Calculations on monoclinic SrGe2Br5Cl [No. 8] with rVV10 yield a V/N of 32 Å³ per atom.
With r2SCAN, we obtain for trigonal Sc3Sb2Se [No. 164] (with the lattice vectors of Y3Sb2Se) a theoretical E_gap of 0.0 eV.